Calculated properties

r2SCAN gives F bound to a monovacancy in tantalum metal (Im-3m, #229) (fluorine uptake from gaseous F2 at a site bordered by 5 Ta, counting the cost of creating the vacancy) (remark: not checked against measurements) a solution energy E_sol excluding zero-point energy of -0.66 eV and a zero-point-corrected energy of solution ΔE_sol of -0.65 eV. PBEsol on rescaled r2SCAN geometries predicts that the bound N–vacancy pair, with the vacancy on the Cu site, in copper dialuminide (I4/mcm, #140) (N coordination: 4 Al, incl. E_f(V_Cu) vs. elemental Cu, N source: N2 gas) (remark: not checked against measurements) has a solution energy E_sol excluding zero-point energy of -0.34 eV and a solution energy E_sol with r²SCAN ZPE of -0.31 eV. optB86b-vdW on r2SCAN geometries gives a gold substitutional on tungsten (AuW) in tungsten mononitride (Pm-3m, #221) (remark: not checked against measurements) a defect formation energy of dissolved Au, chemical potentials fixed by bulk Au and bulk W of 5.10 eV. PBEsol on r2SCAN geometries gives amorphous ZrO2 with one added Zn atom (defect charge 0, energetically preferred site of each cell, arithmetic mean over cells) (remark: not checked against measurements; a learned potential made the glass; charge or spin leaves the guest in some cells) an incorporation energy with respect to bulk Zn of 1.37 eV and a solution energy relative to a free zinc atom of -0.21 eV. rev-vdW-DF2 on r2SCAN+rVV10 geometries gives one N2 molecule in amorphous Si2N2O (at one cell's lowest site, centred 2.62 Å from the nearest atom of the undisturbed glass, closest contact N to O 2.55 Å) (remark: not checked against measurements; a learned potential made the glass; for the intact gas, which may also react with the glass) an energy of solution from the gas phase (negative if energetically favourable) of 0.28 eV. r2SCAN on r2SCAN+rVV10 geometries predicts that one triplet O2 molecule in amorphous SiO2 with one OH group to six Si (modelled as Si36O75H6) (at one cell's lowest site, centred 2.9 Å from the nearest atom of the undisturbed glass, closest contact O to H 2.89 Å) (remark: not checked against measurements; the glass is a bond-switching model; the search can miss sites where the gas takes an electron or reacts) has an energy of solution from the gas phase (negative if energetically favourable) of -0.09 eV. r2SCAN+rVV10 gives one triplet O2 molecule in Si27C18O45H54 supercell representing low-k OSG (SiCOH) with 2 terminal methyls per 3 Si (lowest-energy site in one cell, centered 2.62 Å from the nearest atom of the pristine glass, shortest contact O–H 2.61 Å) (remark: not checked against measurements; the glass is a bond-switching model; the search can miss sites where the gas takes an electron or reacts) an energy of solution from the gas phase (negative if energetically favourable) of -0.22 eV and a zero-point energy (ZPE) contribution to the energy of solution of 0.02 eV. DD-PBE0 on r2SCAN geometries predicts that an additional Ca atom in organosilicate glass (SiCOH) with a 25% fraction of CH2 bridging groups (defect charge 0, energetically preferred site of each cell, arithmetic mean over cells) (remark: not checked against measurements; the glass is a bond-switching model) has a solution energy relative to a free calcium atom of -1.44 eV. RPBE on rescaled r2SCAN geometries gives the bound F–vacancy pair, with the vacancy on the Al site, in OsAl intermetallic (Pm-3m, #221) (F adjacent to 2 Al, after one lattice Os hops into the Al vacancy, counting the cost of creating the vacancy, F2 gas as F source, pure Al as sink for the removed atom) (remark: not checked against measurements) a solution energy E_sol excluding zero-point energy of 1.27 eV and a solution energy E_sol with r²SCAN ZPE of 1.27 eV. PBEsol on r2SCAN geometries gives amorphous SiO2 with one added Mn atom (charge q = +1, EF − E_VBM = Eg/2, mean of the per-cell minimum-energy sites) (remark: not checked against measurements; a learned potential made the glass) an incorporation energy with respect to bulk Mn of 3.37 eV and a solution energy relative to a free manganese atom of -1.18 eV. PBEsol on r2SCAN geometries predicts that amorphous Ta2O5 with one added Al atom (charge q = +3, EF − E_VBM = Eg/2, mean of the per-cell minimum-energy sites) (remark: not checked against measurements; a learned potential made the glass) has an incorporation energy with respect to bulk Al of -5.02 eV and a solution energy relative to a free aluminum atom of -8.82 eV. PBE0-D3(BJ) on r2SCAN+rVV10 geometries predicts that one H2 molecule in non-crystalline Ta2O5 (lowest-energy site in one cell, centered 3.15 Å from the nearest atom of the pristine glass, shortest contact H–O 2.85 Å) (remark: not checked against measurements; a learned potential made the glass) has an energy of solution from the gas phase (negative if energetically favourable) of -0.21 eV. r2SCAN on r2SCAN+rVV10 geometries predicts that one Ne atom in bond-switching model of amorphous SiO2 at normal density (lowest-energy site in one cell, centered 3.11 Å from the nearest atom of the pristine glass, shortest contact Ne–O 3.11 Å) (remark: not checked against measurements; the glass is a bond-switching model) has an energy of solution from the gas phase (negative if energetically favourable) of -0.06 eV. optB86b-vdW on r2SCAN geometries gives W on Ta's site in TaC (Fm-3m) (remark: not checked against measurements) a defect formation energy of dissolved W, chemical potentials fixed by bulk W and bulk Ta of 1.76 eV. DD-PBE0 on r2SCAN geometries gives an interstitial Sb in p-OSG (SiCOH), CH3/Si = 2/3 (charge q = +2, EF − E_VBM = Eg/2, mean of the per-cell minimum-energy sites) (remark: not checked against measurements; the glass is a bond-switching model) a solution energy relative to a free antimony atom of 1.93 eV. r2SCAN+rVV10 on r2SCAN geometries predicts that a-SiO2 (1 OH : 6 Si) with a single Al interstitial (charge q = +3, EF − E_VBM = Eg/2, mean of the per-cell minimum-energy sites) (remark: not checked against measurements; the glass is a bond-switching model; the glass settled further in some cells) has an incorporation energy with respect to bulk Al of 2.90 eV and a solution energy relative to a free aluminum atom of -0.84 eV. r2SCAN+rVV10 predicts that one CO2 molecule in H-free a-SiO_xC_y with 9 at.% C (cell composition Si42C10O64) (lowest-energy site in one cell, centered 2.9 Å from the nearest atom of the pristine glass, shortest contact C–O 2.88 Å) (remark: not checked against measurements; the glass is a bond-switching model; for the intact gas, which may also react with the glass) has an energy of solution from the gas phase (negative if energetically favourable) of -0.52 eV and a zero-point energy (ZPE) contribution to the energy of solution of 0.02 eV. RPBE on r2SCAN geometries gives a ruthenium substitutional on titanium (RuTi) in titanium silicocarbide (P6_3/mmc, #194) (energetically preferred site among the inequivalent ones) (remark: not checked against measurements) a defect formation energy of dissolved Ru, chemical potentials fixed by bulk Ru and bulk Ti of 1.85 eV. PBEsol on r2SCAN geometries gives amorphous Ta2N with one added Be atom (initial guess: largest voids, structure relaxed, mean across sites) (remark: not checked against measurements; a learned potential made the glass; the glass settled further at some sites) an incorporation energy with respect to bulk Be of -0.32 eV. optB86b-vdW on r2SCAN geometries gives a nickel substitutional on titanium (NiTi) in titanium mononitride (Fm-3m, #225) (remark: not checked against measurements; may not be converged with the cell's size) a defect formation energy of dissolved Ni, chemical potentials fixed by bulk Ni and bulk Ti of 4.78 eV. PBEsol on rescaled r2SCAN geometries gives H bound to a monovacancy in rhenium (P6_3/mmc, #194) (hydrogen uptake from gaseous H2 at a site bordered by 3 Re, counting the cost of creating the vacancy) (remark: not checked against measurements) a solution energy E_sol excluding zero-point energy of 3.02 eV and a solution energy E_sol with r²SCAN ZPE of 3.09 eV. optB86b-vdW on r2SCAN geometries gives a germanium substitutional on aluminum (GeAl) in titanium trialuminide (I4/mmm, #139) (energetically preferred inequivalent site, rich-limit μ set by the bulk elements or by vacancies forming spontaneously, secondary compounds excluded) (remark: not checked against measurements) a solution energy of Ge under Ti-rich conditions, relative to bulk Ge of -0.71 eV and a solution energy of Ge under Al-rich conditions, relative to bulk Ge of -0.17 eV. PBE0-D3(BJ) on r2SCAN+rVV10 geometries gives one He atom in amorphous Al2O3 (at one cell's lowest site, centred 2.5 Å from the nearest atom of the undisturbed glass, closest contact He to O 2.53 Å) (remark: not checked against measurements; a learned potential made the glass) an energy of solution from the gas phase (negative if energetically favourable) of 0.15 eV. r2SCAN+rVV10 on r2SCAN geometries predicts that amorphous CaMgSi2O6 with one added Al atom (defect charge 0, energetically preferred site of each cell, arithmetic mean over cells) (remark: not checked against measurements; a learned potential made the glass; charge or spin leaves the guest in some cells) has an incorporation energy with respect to bulk Al of 0.47 eV and a solution energy relative to a free aluminum atom of -3.27 eV.